Calculated properties

compound, symmetry, system, functional, remark, result
copper molybdate-III, -, "cobalt on the copper site, 1 in 4", DFT (PBEsol), "not the ground state; doubtful: the moment doesn't fit the electron count, so bands are partly filled on this k-mesh", density of states within about 0.4 eV of the Fermi level 0.419 states/eV per atom; spin polarisation near the Fermi level -52.90 %; net spin moment of the cell 5.775 μB; largest spin moment on one atom 2.564 μB
RhNbSe2Te2, Pm, -, MVS, -, density of states within about 0.4 eV of the Fermi level 0.195 states/eV per atom